Calculated properties

* tetragonal Pd$_{5}$Pt$_{3}$ (I4/mmm, no. 139): EAM (force field) G$_{Hill}$ 63.05 GPa, modulus of elasticity (Hill average) 174.8 GPa, highest Gamma-point phonon wavenumber of the calculated cell 225.7 cm^-1, ΔH$_{mix}$ from the Fm$\bar{3}$m end members Pt and Pd 14.40 meV per atom, VRH Poisson's ratio 0.386, longitudinal wave velocity of the polycrystalline aggregate 4.641 km/s
* monoclinic In$_{3}$GaSc$_{2}$N$_{6}$ (Cm, no. 8): PET-OMAD-S (machine-learned potential) G$_{Hill}$ 51.49 GPa, modulus of elasticity (Hill average) 137.8 GPa, highest Gamma-point phonon wavenumber of the calculated cell 626.9 cm^-1